NiBeSi (space group Pnma) was studied in r2SCAN, where its elastic shear modulus equals 92 GPa and its modulus of elasticity in tension equals 235 GPa. RhMg3O6 (space group Ia-3) was studied in HSE06, where its calculated bandgap equals 1.31 eV. Within r2SCAN, Ni4CsAs7 (space group R-3) is found to have a cell volume per atom of 26.0 Å3/atom. VSnPt2Se6 (space group P21/m) was studied in r2SCAN+rVV10, where its cell volume per atom equals 21.7 Å3/atom. Within r2SCAN+rVV10, Bi2Ni4S (space group P4/mmm) (remark: the magnetic order is undecided) is found to have a maximum local magnetic moment of 0.37 μ_B, a saturation magnetization of 0.00 T, an abs((N_↑ − N_↓)/(N_↑ + N_↓)) at EF of 0.00 % and a lowest energy among non-FM spin configurations, referenced to FM of -2 meV per magnetic atom. When B2O3 (amorphous, vitreous) is measured, the formation enthalpy is -1252.2 kJ/mol (298 K). Within r2SCAN, B2O3 (space group Imm2) is found to have a formation energy of -2.48 eV/atom. The (001) surface plane of GaLiBr4 (space group P21/c) was studied in r2SCAN+rVV10, where its γ_surf equals 0.13 J/m². Within r2SCAN+rVV10, RhCrS3 (space group R-3) is found to have a formation energy of -0.82 eV/atom. Within r2SCAN+U, Cu4GeO6 (space group C222) is found to have a K0 of 125 GPa. Within r2SCAN, Ni2NbHf (space group P-1) is found to have a net magnetic moment μ of 0.00 Bohr magnetons per atom. TaV2Al (space group Fm-3m) was studied in r2SCAN, where its formation energy equals -0.32 eV/atom. BaV4O10·4H2O (space group P-1) was studied in r2SCAN+U, where its elastic shear modulus equals 31 GPa and its modulus of elasticity in tension equals 80 GPa. NbTaAg2Te5 (space group P3m1) was studied in r2SCAN+rVV10, where its net magnetic moment μ equals 0.00 Bohr magnetons per atom. Ru7CrSi8 (space group R3) was studied in r2SCAN, where its net magnetic moment μ equals 0.00 Bohr magnetons per atom. Tc3WC2 (space group P-6m2) was studied in r2SCAN, where its elastic shear modulus equals 219.8 GPa and its modulus of elasticity in tension equals 547 GPa. Ir2Mn4Si (space group Pmmm) was studied in r2SCAN, where its elastic shear modulus equals 85 GPa and its modulus of elasticity in tension equals 213 GPa.